Calculated properties

Li4Mn5Sb3O16 [Cm] by PBE+U => lattice parameter along the a axis 10.76 Å, lattice constant b 6.121 Å, unit-cell edge length c 9.983 Å, cell angle beta (conventional cell) 90.10 deg